First-principles data

Within PBEsol, ordered Ge0.25Si0.75O2 in P3, #143 (ε_biax = -2.4% in the (0001) plane) is found to have a cell length a of 4.961 Å, a lattice parameter c of 8.807 Å, a theoretical density of 2.520 g/cc, a ⟨dNN⟩ of 1.625 Å, a smallest first-neighbour distance of germanium of 1.719 Å and a first-shell Ge bond distance (max.) of 1.737 Å.